Simulation summary

Q: What does HSE06 give for a neutral I-on-Br antisite in Sr2H2BrI (space group P4mm) (24-atom cell, from the pure elements) (remark: doubtful: it includes the strain energy of another functional's geometry)?
A: The formation energy is 0.69 eV.

Q: What does r²SCAN+rVV10 give for neutral antisite Si on the Pt sublattice (5-fold site) in La2VPt3Si4 (space group No. 115) (30-atom cell)?
A: The density of states within about 0.4 eV of the Fermi level is 0.409 states/eV per atom, the spin polarisation near the Fermi level is 17.53 %, the net spin moment of the cell is 6.291 μB and the largest spin moment on one atom is 2.015 μB.

Q: What does LDA give for a neutral Ga monovacancy (next to 4 N) in InGa2N2As (space group No. 156) (48-atom cell, from the pure elements) (remark: doubtful: it includes the strain energy of another functional's geometry)?
A: The formation energy is 3.71 eV.

Task: estimate the HSE06+D3 result for Si substituting for O in O1-NiO2 (space group No. 164) (1 in 18).
Answer: calculated widest gap near the Fermi level 1.790 eV and calculated gap between filled and empty levels 1.790 eV

Task: estimate the HSE06 result for Ga9Al6P3As10Te2 (space group No. 1) (far pair) (remark: doubtful: it includes the strain energy of another functional's geometry).
Answer: interaction energy of the pair (negative for attraction) -0.014 eV

Task: estimate the r2SCAN result for VMoO5 (space group Cm).
Answer: shortest distance between two atoms 1.636 Å

Task: estimate the HSE12s result for SrCuZn (space group P-62m).
Answer: calculated band gap 0.00 eV

Task: estimate the PET-OMAD-S (machine-learned potential) result for Ca4Ag2BiSbS8 (space group No. 12).
Answer: shear modulus (Hill average) 30.02 GPa, Young's modulus (Hill average) 77.73 GPa, highest zone-centre vibration of the computed cell 279.2 cm⁻¹, Poisson's ratio (Hill average) 0.295, longitudinal speed of sound in a polycrystal 4.740 km/s and transverse speed of sound in a polycrystal 2.557 km/s

Q: What does PBEsol give for neutral antisite Ge on the Si sublattice (site 2 of 4) in SnSi2Ge3 (space group No. 6) (24-atom cell, from the pure elements)?
A: The formation energy is -0.03 eV.

Task: estimate the v2-sregTM result for Cd substituting for Mg in MgHfBi (space group No. 139) (25% Cd).
Answer: density of states within about 0.4 eV of the Fermi level 0.450 states/eV per atom

Q: What does PBEsol give for Sn substituting for Bi in Rb2KAu3Bi2 (space group No. 166) (1 in 8)?
A: The calculated gap between filled and empty levels is 0.000 eV.

Task: estimate the MS2 result for HfZr5Au2N2 (space group No. 139).
Answer: calculated band gap 0.00 eV

Task: estimate the r²SCAN+SOC result for a neutral N interstitial in AgAl2Te4 (space group No. 111) (28-atom cell, from the pure elements) (remark: doubtful: it includes the strain energy of another functional's geometry).
Answer: formation energy 0.81 eV

Q: What does mTASK give for a sheet of NbWS2Se2 (space group C2/m) (1 layer) (remark: doubtful)?
A: The work function is 5.56 eV.

Task: estimate the r2SCAN result for a PdCrO4(110) slab (space group No. 109) (4.5 Å film).
Answer: calculated smallest direct gap 1.087 eV

Q: What does HISS give for a neutral La vacancy (site 3 of 3) in La3Ti4O12 (space group Amm2) (38-atom cell)?
A: The density of states within about 0.4 eV of the Fermi level is 0.346 states/eV per atom.